| formula | space group | system | functional | calculated smallest valence-to-conduction band gap at the same k-point [eV] |
|---|---|---|---|---|
| KInS2 | R-3m | (11-20) surface, 5.8 Å film | HSE06@PBE | 2.713 |
| KCaCO3F(11-20) | No. 187 | d_slab = 5.2 Å | HSE06 hybrid DFT | 5.395 |